Calculated properties

Q: What does LAK on r²SCAN geometries give for an In atom (bonded to 5 O; to 6 O without the defect; 2.50 Å from the defect) at an O vacancy holding two H (charge +2; as one H on metal and a hydroxyl; the missing O was bonded to 3 In and 1 Zn; nearest metals Zn at 1.7 Å, In at 2.2 Å, In at 2.3 Å, In at 2.5 Å and Zn at 3.0 Å) in amorphous InGaZnO4 (remark: such values missed their lab check, which had only other elements; a learned potential made the glass)?
A: The ¹¹⁵In NQCC (C_Q) is 183 MHz.